Computed values

Within r²SCAN, Rb2MgPd2O6 (C2/m) is found to have a 4p orbital population per Rb atom (occupied states) of 5.9, an occupied Rb 4p band centre relative to the VBM of -10.12 eV, a 4d orbital population per Pd atom (occupied states) of 7.9, an occupied Pd 4d band centre relative to the VBM of -3.34 eV, a 2p orbital population per O atom (occupied states) of 5.0 and an occupied O 2p band centre relative to the VBM of -2.47 eV. Ta2CSb2 (R-3m) was studied in r2SCAN+rVV10, where its 5p orbital population per Sb atom (occupied states) equals 3.2 and its occupied Sb 5p band centre relative to EF equals -3.25 eV.